Computed values

Calculations on MnScTi4Se12 (P-31m) (element: Mg) with r2SCAN+rVV10 yield a mean binding energy of Mg in the voids of 2.73 eV, a mean voltage on filling with Mg of 1.36 V, a swelling on filling with Mg of 7.1 %, a Mg atoms taken up per formula unit of 1 and an energy above rivals once filled with Mg of 42 meV per atom.